Relaxed structures from a DFT study of a vacancy of Al next to interstitial H in AlAs (F-43m)

They can include metastable forms and reference structures, such as a clean host or a free molecule. Learned potentials proposed many of the starting structures, and made any amorphous part.

A periodic cell (Al127As128H), relaxed in r2SCAN:
256
Lattice="-11.3574 11.3574 11.3574 11.3574 -11.3574 11.3574 11.3574 11.3574 -11.3574" pbc="T T T"
As 9.938 12.774 -9.937
Al 11.356 8.519 -8.519
Al 8.517 11.355 -8.519
As 7.098 7.098 -7.098
As 12.776 7.099 -7.096
As 9.939 9.938 -7.099
As 7.1 12.775 -7.097
Al 11.357 5.68 -5.676
Al 8.521 8.518 -5.681
Al 5.68 11.356 -5.681
Al 5.674 17.03 -5.673
As 7.098 4.257 -4.258
As 12.778 4.261 -4.256
As 4.26 7.097 -4.26
As 9.936 7.098 -4.256
As 7.103 9.938 -4.263
As 4.261 12.78 -4.263
Al 5.677 2.84 -2.836
Al 11.361 2.84 -2.835
Al 17.035 2.838 -2.839
Al 2.841 5.674 -2.841
Al 8.515 5.679 -2.836
Al 14.198 5.68 -2.836
Al 5.688 8.516 -2.847
Al 11.357 8.519 -2.838
Al 8.52 11.356 -2.839
Al 5.68 14.198 -2.839
As 1.421 1.421 -1.416
As 7.097 1.42 -1.418
As 18.455 1.419 -1.419
As 4.257 4.259 -1.416
As 9.935 4.258 -1.418
As 15.619 4.26 -1.417
As 1.42 7.094 -1.421
As 7.092 7.096 -1.414
As 12.777 7.099 -1.418
As 4.273 9.944 -1.434
As 9.937 9.936 -1.418
As 7.101 12.779 -1.421
As 4.261 15.621 -1.422
Al 5.677 0.001 0.004
Al 11.355 0.002 0.002
Al 22.712 -0.001 -0.001
Al 2.838 2.842 0.009
Al 8.514 2.841 0.004
Al 14.196 2.839 0
Al 0.022 5.667 0.015
Al 5.668 5.681 0.012
Al 11.357 5.679 0.001
Al 2.881 8.492 -0.032
Al 8.516 8.518 0.001
Al 5.687 11.359 -0.001
Al 2.842 14.207 -0.002
As 1.517 10.054 1.303
As 1.419 -1.419 1.42
As 7.097 -1.419 1.422
As 12.776 -1.419 1.419
As 18.454 -1.421 1.419
As 4.258 1.42 1.423
As 9.935 1.421 1.421
As 15.616 1.418 1.418
As 1.43 4.258 1.437
As 7.093 4.261 1.423
As 12.776 4.259 1.42
As 18.455 4.254 1.421
As 4.243 7.088 1.441
As 9.935 7.098 1.421
As 7.097 9.937 1.422
As 4.272 12.791 1.414
As 9.937 12.776 1.422
As 1.419 15.619 1.42
H 0.66 9.173 2.174
Al 5.677 -2.838 2.841
Al 11.356 -2.838 2.839
Al 2.836 0.002 2.842
Al 8.512 0.006 2.841
Al 14.195 -0.001 2.839
Al -0.005 2.842 2.842
Al 11.354 2.841 2.84
Al 17.034 2.834 2.844
Al 5.66 2.856 2.845
Al 8.512 5.682 2.841
Al 14.196 5.679 2.839
Al 5.668 8.521 2.838
Al 11.355 8.52 2.838
Al 8.516 11.358 2.841
Al 0.003 14.2 2.842
Al 5.687 14.205 2.842
Al -2.84 17.037 2.839
Al 2.84 17.038 2.842
Al -2.838 5.658 2.873
Al 2.752 5.748 2.901
Al 2.88 11.388 2.867
As 1.242 7.217 4.141
As 7.098 -4.258 4.26
As 12.776 -4.26 4.258
As 4.257 -1.419 4.26
As 9.935 -1.417 4.258
As 15.616 -1.421 4.258
As 1.419 1.422 4.26
As 7.088 1.428 4.257
As 12.775 1.42 4.258
As -1.41 4.253 4.28
As 4.232 4.282 4.251
As 9.934 4.261 4.258
As 15.614 4.258 4.258
As -4.266 7.09 4.267
As 7.089 7.099 4.259
As 12.776 7.102 4.256
As 4.243 9.919 4.272
As 9.935 9.938 4.26
As -1.47 9.969 4.323
As -4.253 12.772 4.26
As 1.42 12.78 4.264
As 7.093 12.773 4.263
As -1.419 15.618 4.26
As 4.26 15.618 4.261
Al 0.048 5.725 5.633
Al 2.752 8.457 5.61
Al 5.68 -5.677 5.681
Al 2.84 -2.837 5.681
Al 8.518 -2.838 5.679
Al 14.197 -2.842 5.677
Al 0.001 0.002 5.678
Al 5.675 0.004 5.678
Al 11.355 0.001 5.677
Al -2.836 2.837 5.683
Al 8.511 2.844 5.676
Al 14.195 2.84 5.676
Al 2.836 2.851 5.679
Al 5.659 5.681 5.677
Al 11.354 5.684 5.674
Al -2.838 8.484 5.7
Al 8.512 8.517 5.676
Al 0.023 11.345 5.693
Al 5.668 11.347 5.678
Al -5.677 11.353 5.679
Al -2.836 14.196 5.679
Al 2.842 14.2 5.684
Al 8.515 14.195 5.679
Al -5.677 17.034 5.678
As 7.099 -7.098 7.102
As 4.262 -4.258 7.103
As 9.939 -4.259 7.098
As 1.419 -1.419 7.099
As 7.096 -1.418 7.095
As 12.777 -1.42 7.096
As -1.418 1.417 7.101
As 4.256 1.423 7.096
As 9.935 1.424 7.094
As -4.259 4.257 7.101
As 1.412 4.266 7.091
As 7.091 4.264 7.094
As 12.777 4.268 7.09
As -7.101 7.099 7.1
As -1.409 7.077 7.105
As 4.231 7.107 7.076
As 9.934 7.1 7.096
As -4.26 9.937 7.104
As 1.43 9.921 7.1
As 7.093 9.936 7.098
As -7.096 12.776 7.099
As -1.42 12.775 7.1
As 4.257 12.775 7.1
As 9.935 12.777 7.1
Al 11.361 -8.521 8.519
Al 8.523 -5.678 8.521
Al 5.681 -2.834 8.521
Al 11.361 -2.841 8.516
Al 2.838 0.004 8.517
Al 8.513 0.005 8.511
Al 14.199 0.002 8.508
Al 0.002 2.846 8.512
Al 5.675 2.843 8.515
Al 11.354 2.854 8.503
Al -2.836 5.675 8.521
Al 2.836 5.678 8.507
Al 8.511 5.681 8.514
Al 14.195 5.681 8.518
Al -5.681 8.514 8.524
Al -0.006 8.516 8.516
Al 5.659 8.513 8.502
Al 11.353 8.518 8.517
Al 2.837 11.349 8.516
Al -8.519 11.358 8.52
Al -2.839 11.355 8.522
Al 8.514 11.355 8.517
As 9.938 -7.099 9.941
As 7.105 -4.259 9.944
As 4.257 -1.418 9.937
As 9.935 -1.417 9.928
As 1.417 1.421 9.936
As 7.096 1.422 9.936
As 12.785 1.443 9.915
As -1.418 4.256 9.941
As 4.255 4.261 9.935
As 9.935 4.263 9.934
As -4.258 7.097 9.939
As 1.419 7.097 9.936
As 7.088 7.101 9.929
As 12.774 7.099 9.938
As -7.099 9.939 9.94
As -1.42 9.938 9.941
As 4.258 9.935 9.938
As 9.935 9.937 9.937
As 1.421 12.775 9.938
Al 11.333 0.049 11.308
Al 8.52 -8.522 11.361
Al 5.681 -5.678 11.363
Al 2.839 -2.839 11.359
Al 8.525 -2.821 11.369
Al 0 0.002 11.356
Al 5.674 0.004 11.354
Al -2.837 2.84 11.358
Al 2.837 2.841 11.354
Al 8.512 2.847 11.353
Al -5.678 5.681 11.359
Al 0.001 5.68 11.356
Al 5.674 5.68 11.353
Al 11.354 5.68 11.357
Al -8.52 8.518 11.359
Al -2.841 8.519 11.359
Al 2.836 8.516 11.355
Al 8.511 8.517 11.352
Al 5.677 11.354 11.356
As 4.26 -4.258 12.779
As 9.889 -4.321 12.75
As 1.419 -1.419 12.777
As 7.089 -1.417 12.776
As 4.256 1.421 12.776
As 9.935 1.43 12.774
As -4.255 4.263 12.777
As 1.418 4.258 12.777
As 7.096 4.262 12.776
As -7.099 7.099 12.778
As -1.419 7.1 12.777
As 4.257 7.098 12.776
As 9.934 7.099 12.775
Al 5.68 -2.844 14.203
Al 2.838 0 14.197
Al 8.524 -0.009 14.178
Al -0.001 2.839 14.197
Al 5.68 2.837 14.192
Al -2.837 5.682 14.197
Al 2.839 5.677 14.195
Al 5.677 8.517 14.195
As 4.259 -1.42 15.617
As 1.419 1.419 15.617
As -1.422 4.258 15.617
As 4.261 4.256 15.617
Al 2.838 -2.838 17.037
Al -0.001 0 17.037
Al 2.84 2.836 17.035
Al 0 5.677 17.035
As 1.418 -1.419 18.457
As 1.42 4.257 18.455

A periodic cell (Al127As128H), relaxed in HSE06:
256
Lattice="-11.3649 11.3649 11.3649 11.3649 -11.3649 11.3649 11.3649 11.3649 -11.3649" pbc="T T T"
Al 11.365 8.524 -8.525
Al 8.524 11.363 -8.524
As 7.104 7.102 -7.103
As 12.785 7.103 -7.102
As 9.947 9.944 -7.103
As 7.107 12.784 -7.101
Al 11.366 5.683 -5.679
Al 8.528 8.523 -5.684
Al 5.686 11.363 -5.684
Al 5.677 17.039 -5.674
As 7.105 4.259 -4.261
As 12.788 4.263 -4.259
As 4.265 7.101 -4.263
As 9.943 7.102 -4.259
As 7.11 9.944 -4.266
As 4.265 12.787 -4.265
Al 5.683 2.84 -2.838
Al 11.369 2.843 -2.834
Al 17.048 2.839 -2.84
Al 2.847 5.676 -2.843
Al 8.521 5.682 -2.837
Al 14.208 5.683 -2.837
Al 5.694 8.521 -2.849
Al 11.365 8.524 -2.84
Al 8.528 11.363 -2.84
Al 5.685 14.206 -2.84
Al 2.84 17.049 -2.84
As 1.424 1.422 -1.416
As 7.104 1.419 -1.419
As 18.469 1.42 -1.419
As 4.262 4.26 -1.417
As 9.943 4.261 -1.417
As 15.63 4.262 -1.418
As 1.425 7.101 -1.424
As 7.097 7.099 -1.414
As 12.786 7.102 -1.418
As 9.944 9.942 -1.418
As 4.278 9.951 -1.435
As 7.108 12.787 -1.421
As 4.265 15.63 -1.422
As 1.419 18.469 -1.42
Al 0 -0.002 0
Al 5.683 0 0.004
Al 11.365 0.001 0.002
Al 2.842 2.844 0.011
Al 8.521 2.842 0.004
Al 14.207 2.839 0.001
Al 0.038 5.657 0.004
Al 5.671 5.684 0.014
Al 11.365 5.683 0.003
Al 2.888 8.497 -0.029
Al 8.522 8.522 0.001
Al 5.693 11.366 0
Al 2.845 14.215 0
As 1.52 10.06 1.304
As 1.421 -1.421 1.422
As 7.103 -1.421 1.423
As 12.786 -1.421 1.421
As 18.468 -1.423 1.421
As -1.418 1.417 1.423
As 4.263 1.42 1.424
As 9.943 1.421 1.422
As 15.626 1.417 1.42
As 1.439 4.263 1.444
As 7.1 4.262 1.423
As 12.786 4.26 1.421
As 18.467 4.255 1.423
As 4.246 7.088 1.445
As 9.942 7.102 1.423
As 7.103 9.942 1.423
As 4.278 12.8 1.415
As 9.944 12.783 1.424
As 1.421 15.629 1.421
H 0.674 9.176 2.185
Al 5.682 -2.84 2.843
Al 11.365 -2.84 2.842
Al 17.047 -2.843 2.841
Al 2.839 0.003 2.844
Al 8.518 0.006 2.843
Al 14.205 -0.002 2.842
Al -0.003 2.845 2.843
Al 11.363 2.842 2.842
Al 17.045 2.833 2.846
Al 5.664 2.858 2.847
Al 8.517 5.685 2.844
Al 14.205 5.681 2.842
Al 5.672 8.525 2.84
Al 11.363 8.525 2.84
Al 8.522 11.364 2.843
Al 0.004 14.21 2.844
Al 5.693 14.214 2.844
Al -2.841 17.048 2.841
Al 2.843 17.048 2.844
Al -2.846 5.648 2.888
Al 2.751 5.76 2.919
Al 2.887 11.392 2.868
As 1.226 7.241 4.125
As 7.104 -4.262 4.263
As 12.785 -4.263 4.262
As 4.261 -1.421 4.262
As 9.942 -1.418 4.261
As 15.628 -1.422 4.262
As 1.422 1.424 4.264
As 7.094 1.429 4.259
As 12.785 1.42 4.261
As -1.403 4.256 4.289
As 4.236 4.285 4.254
As 9.942 4.264 4.261
As 15.626 4.259 4.262
As -4.27 7.094 4.271
As 7.094 7.103 4.262
As 12.786 7.106 4.26
As 4.245 9.92 4.277
As 9.942 9.943 4.263
As -4.261 12.786 4.264
As 1.425 12.788 4.264
As 7.097 12.779 4.266
As -1.419 15.628 4.262
As 4.264 15.627 4.264
As -1.504 10.01 4.357
Al 0.065 5.734 5.632
Al 2.752 8.446 5.607
Al 5.685 -5.682 5.685
Al 2.841 -2.84 5.684
Al 8.524 -2.84 5.682
Al 14.208 -2.844 5.681
Al 0.003 0.002 5.681
Al 5.679 0.005 5.681
Al 11.363 0.001 5.681
Al -2.834 2.838 5.688
Al 8.517 2.846 5.68
Al 14.205 2.84 5.681
Al 2.841 2.854 5.684
Al 5.665 5.683 5.682
Al 11.362 5.688 5.678
Al -2.848 8.477 5.719
Al 8.517 8.521 5.68
Al -5.68 11.359 5.683
Al 0.038 11.362 5.71
Al 5.671 11.351 5.681
Al 11.364 11.362 5.683
Al -2.836 14.206 5.683
Al 2.846 14.208 5.688
Al 8.521 14.202 5.683
Al -5.679 17.045 5.682
As 7.105 -7.104 7.106
As 4.263 -4.263 7.105
As 9.946 -4.262 7.102
As 1.42 -1.421 7.104
As 7.101 -1.419 7.099
As 12.786 -1.421 7.101
As -1.417 1.416 7.107
As 4.259 1.423 7.101
As 9.942 1.425 7.098
As -4.259 4.259 7.107
As 1.415 4.269 7.097
As 7.098 4.265 7.1
As 12.787 4.27 7.095
As -7.104 7.103 7.106
As -1.403 7.076 7.11
As 4.237 7.111 7.081
As 9.942 7.104 7.101
As -4.264 9.943 7.111
As 1.439 9.921 7.104
As 7.1 9.942 7.103
As -7.1 12.783 7.104
As -1.419 12.785 7.107
As 4.262 12.782 7.106
As 9.943 12.783 7.104
Al 8.529 -5.683 8.525
Al 5.681 -2.837 8.522
Al 11.369 -2.844 8.52
Al 2.839 0.003 8.521
Al 8.517 0.007 8.515
Al 14.21 0.001 8.515
Al 0.004 2.848 8.517
Al 5.679 2.845 8.52
Al 11.362 2.856 8.509
Al -2.835 5.677 8.528
Al 2.841 5.681 8.512
Al 8.517 5.685 8.52
Al -5.686 8.519 8.533
Al -0.003 8.522 8.522
Al 5.664 8.518 8.507
Al 11.363 8.523 8.523
Al -8.523 11.365 8.526
Al -2.837 11.361 8.529
Al 2.842 11.355 8.522
Al 8.521 11.361 8.523
As 9.946 -7.106 9.946
As 7.105 -4.264 9.945
As 4.259 -1.42 9.943
As 9.943 -1.416 9.932
As 1.419 1.422 9.943
As 7.101 1.423 9.942
As 12.794 1.444 9.921
As -1.417 4.258 9.949
As 4.259 4.264 9.943
As 9.942 4.266 9.94
As -4.258 7.101 9.946
As 1.422 7.101 9.942
As 7.094 7.106 9.936
As -7.104 9.945 9.948
As -1.419 9.943 9.949
As 4.263 9.942 9.946
As 9.943 9.943 9.944
As 1.424 12.781 9.944
Al 11.342 0.049 11.316
Al 8.528 -8.529 11.369
Al 5.685 -5.683 11.371
Al 2.841 -2.841 11.366
Al 8.516 -2.814 11.359
Al 0 0.001 11.364
Al 5.675 0.006 11.359
Al -2.837 2.84 11.367
Al 2.839 2.844 11.362
Al 8.517 2.85 11.359
Al -5.68 5.684 11.367
Al 0.003 5.684 11.363
Al 5.679 5.685 11.361
Al 11.363 5.684 11.364
Al -8.525 8.523 11.368
Al -2.841 8.524 11.368
Al 2.839 8.521 11.363
Al 8.518 8.522 11.36
Al 5.683 11.362 11.365
As 9.864 -4.352 12.723
As 4.262 -4.262 12.787
As 1.421 -1.42 12.785
As 7.091 -1.418 12.783
As 4.259 1.422 12.785
As 9.943 1.433 12.781
As -4.255 4.266 12.786
As 1.42 4.261 12.787
As 7.101 4.266 12.784
As -7.102 7.103 12.787
As -1.418 7.104 12.786
As 4.261 7.103 12.786
As 9.942 7.104 12.783
Al 5.682 -2.847 14.212
Al 2.841 -0.001 14.206
Al 8.516 0.006 14.179
Al 0 2.84 14.207
Al 5.681 2.843 14.202
Al -2.837 5.685 14.207
Al 2.841 5.682 14.205
As 4.262 -1.422 15.627
As 1.421 1.419 15.628
As -1.422 4.259 15.629
As 4.263 4.261 15.628
Al 2.841 -2.842 17.049
Al 2.843 2.837 17.047
Al 0.001 5.679 17.047
As 1.421 -1.421 18.47
As 1.422 4.259 18.467
Al 0.004 2.835 19.888

A periodic cell (Al127As128H, net moment 2 μB), relaxed in HSE06:
256
Lattice="-11.3649 11.3649 11.3649 11.3649 -11.3649 11.3649 11.3649 11.3649 -11.3649" pbc="T T T"
Al 8.523 11.364 -8.525
As 12.786 7.103 -7.1
As 9.946 9.944 -7.106
Al 8.528 8.521 -5.687
Al 8.518 14.2 -5.678
As 12.786 4.262 -4.26
As 4.262 7.099 -4.261
As 9.944 7.101 -4.262
As 7.11 9.945 -4.27
As 9.945 12.782 -4.261
As 7.1 15.625 -4.259
Al 5.695 8.52 -2.855
Al 17.049 2.843 -2.838
Al 2.839 5.679 -2.839
Al 8.524 5.677 -2.844
Al 14.207 5.682 -2.838
Al 11.365 8.522 -2.841
Al 8.527 11.363 -2.842
Al 5.682 14.206 -2.841
As 1.421 1.42 -1.42
As 12.785 1.42 -1.419
As 18.47 1.424 -1.417
As 4.262 4.259 -1.421
As 9.945 4.253 -1.427
As 15.629 4.264 -1.417
As 1.416 7.099 -1.417
As 7.103 7.099 -1.422
As 12.784 7.102 -1.42
As 9.944 9.942 -1.42
As 4.284 9.954 -1.443
As 7.109 12.789 -1.423
As 4.264 15.633 -1.423
As 1.418 18.468 -1.419
Al -0.001 0 0.001
Al 5.683 -0.001 -0.001
Al 11.364 -0.001 0
Al 17.048 0.001 0.001
Al 2.84 2.84 0
Al 8.523 2.838 -0.002
Al 14.206 2.842 0.001
Al 5.682 5.678 0
Al 11.364 5.678 -0.003
Al 2.888 8.502 -0.047
Al 8.524 8.521 -0.001
Al 5.695 11.368 -0.003
Al 2.843 14.218 -0.003
Al -0.004 5.715 0.05
As 1.542 10.064 1.302
As 1.421 -1.421 1.42
As 7.102 -1.421 1.422
As 12.785 -1.42 1.421
As 18.466 -1.422 1.421
As -1.421 1.421 1.421
As 4.261 1.42 1.42
As 9.943 1.42 1.421
As 15.626 1.421 1.421
As 1.418 4.255 1.42
As 7.103 4.26 1.42
As 12.783 4.261 1.421
As 4.261 7.099 1.423
As 9.944 7.1 1.419
As 7.105 9.944 1.421
As -1.426 12.782 1.425
As 4.284 12.808 1.411
As 1.419 15.628 1.422
As -1.396 7.132 1.505
H 0.672 9.196 2.17
Al 5.682 -2.841 2.843
Al 11.366 -2.84 2.843
Al 17.047 -2.843 2.841
Al 2.84 0 2.842
Al 8.519 0.003 2.842
Al 14.205 0 2.842
Al -0.005 2.842 2.846
Al 5.672 2.849 2.839
Al 11.362 2.841 2.841
Al 17.047 2.842 2.843
Al 2.801 5.705 2.838
Al 8.522 5.682 2.841
Al 14.204 5.683 2.84
Al 5.681 8.526 2.839
Al 11.363 8.525 2.84
Al -2.815 11.317 2.844
Al 8.524 11.366 2.844
Al 0.001 14.203 2.839
Al 5.696 14.22 2.845
Al -2.842 17.045 2.841
Al 2.841 17.048 2.844
Al 0.001 19.887 2.84
Al -2.836 5.692 2.853
Al 2.888 11.413 2.863
As -1.399 9.864 4.236
As 7.103 -4.261 4.265
As 12.786 -4.264 4.263
As 4.261 -1.421 4.263
As 9.941 -1.42 4.263
As 15.625 -1.423 4.262
As 1.419 1.42 4.262
As 7.095 1.426 4.262
As 12.782 1.419 4.262
As 18.466 1.417 4.261
As -1.432 4.251 4.269
As 4.244 4.278 4.257
As 9.942 4.262 4.262
As 15.622 4.26 4.261
As 1.36 7.111 4.253
As 7.1 7.104 4.261
As 12.784 7.106 4.259
As 4.261 9.942 4.266
As 9.944 9.946 4.265
As -4.245 12.766 4.256
As 1.416 12.783 4.266
As 7.103 12.787 4.266
As -1.42 15.623 4.261
As 4.262 15.627 4.266
As -4.262 18.466 4.262
Al 5.684 -5.682 5.688
Al 11.365 -5.682 5.685
Al 2.844 -2.842 5.687
Al 8.523 -2.841 5.686
Al 14.206 -2.844 5.683
Al 0.001 -0.001 5.682
Al 5.679 0.002 5.683
Al 11.362 0.001 5.683
Al 17.047 -0.002 5.679
Al 2.835 2.847 5.68
Al 8.519 2.843 5.682
Al 14.203 2.842 5.679
Al -0.021 5.685 5.68
Al 5.673 5.687 5.678
Al 11.362 5.687 5.678
Al 17.039 5.678 5.687
Al -2.837 8.511 5.674
Al 2.801 8.527 5.66
Al 8.522 8.524 5.683
Al -0.003 11.316 5.651
Al -5.677 11.36 5.68
Al 5.682 11.365 5.687
Al -2.838 14.195 5.678
Al 2.839 14.205 5.686
Al -5.681 17.042 5.682
Al 0 17.045 5.682
As 7.106 -7.099 7.11
As 12.786 -7.104 7.104
As 4.267 -4.261 7.112
As 9.945 -4.26 7.107
As 1.42 -1.422 7.104
As 7.101 -1.42 7.104
As 12.784 -1.421 7.102
As 4.258 1.424 7.101
As 9.94 1.421 7.104
As 15.629 1.423 7.098
As 1.415 4.264 7.101
As 7.096 4.265 7.1
As 12.785 4.269 7.096
As -1.432 7.096 7.114
As 4.244 7.108 7.087
As 9.942 7.103 7.103
As 15.622 7.104 7.105
As -4.261 9.939 7.101
As 1.418 9.945 7.11
As 7.103 9.945 7.105
As -7.101 12.782 7.101
As -1.415 12.764 7.084
As 4.262 12.786 7.106
As -4.259 15.62 7.099
Al 11.366 -8.513 8.537
Al 8.527 -5.678 8.536
Al 5.691 -2.84 8.536
Al 11.366 -2.839 8.527
Al 2.84 0.001 8.523
Al 8.52 -0.002 8.526
Al 14.208 0.003 8.512
Al -0.003 2.841 8.524
Al 5.679 2.843 8.523
Al 11.361 2.854 8.511
Al -2.847 5.679 8.53
Al 2.835 5.685 8.518
Al 8.519 5.683 8.523
Al 14.203 5.686 8.524
Al -5.683 8.522 8.523
Al -0.005 8.519 8.523
Al 5.672 8.526 8.516
Al 11.362 8.524 8.524
Al -8.524 11.364 8.523
Al -2.84 11.36 8.517
Al 2.84 11.365 8.526
Al 8.523 11.367 8.527
Al -5.681 14.203 8.522
Al 0.001 14.194 8.514
As 4.26 -1.42 9.945
As 9.939 -1.426 9.948
As 1.42 1.421 9.944
As 7.1 1.421 9.944
As 12.794 1.442 9.923
As -1.42 4.261 9.948
As 4.258 4.264 9.941
As 9.94 4.261 9.944
As -4.264 7.104 9.948
As 1.419 7.104 9.945
As 7.095 7.104 9.939
As -7.104 9.944 9.944
As -1.421 9.944 9.944
As 4.261 9.945 9.945
As 9.943 9.944 9.945
As -4.26 12.782 9.941
As 9.95 -7.084 9.966
As 7.12 -4.255 9.965
Al 11.343 0.045 11.32
Al 8.525 -8.517 11.37
Al 5.688 -5.68 11.37
Al 2.84 -2.842 11.366
Al 8.552 -2.845 11.414
Al -0.001 0 11.365
Al 5.68 -0.001 11.366
Al -2.838 2.842 11.367
Al 2.84 2.842 11.364
Al 8.52 2.839 11.367
Al -5.683 5.686 11.367
Al 0.001 5.683 11.366
Al 5.679 5.682 11.364
Al 11.362 5.683 11.365
Al -8.524 8.523 11.365
Al -2.841 8.525 11.366
Al 2.84 8.523 11.365
Al 8.519 8.523 11.363
As 7.104 -7.1 12.791
As 4.26 -4.262 12.786
As 1.42 -1.42 12.785
As 7.095 -1.422 12.786
As -1.421 1.42 12.788
As 4.26 1.42 12.785
As -4.254 4.27 12.785
As 1.42 4.261 12.787
As 7.101 4.261 12.785
As -7.105 7.104 12.788
As -1.419 7.106 12.786
As 4.261 7.102 12.786
As 9.941 7.103 12.785
Al 5.682 -2.846 14.211
Al 2.84 -0.001 14.207
Al 0 2.842 14.208
Al 5.691 2.83 14.205
Al -2.837 5.688 14.209
Al 2.844 5.678 14.207
As 7.09 -4.271 15.636
As 4.26 -1.421 15.627
As 1.419 1.42 15.628
As -1.421 4.263 15.629
As 4.267 4.254 15.626
Al 2.839 -2.84 17.047
Al 2.842 2.839 17.048
Al -0.001 0.004 17.052
Al -2.841 2.844 17.053
As 1.418 -1.421 18.469
As -1.42 1.428 18.477
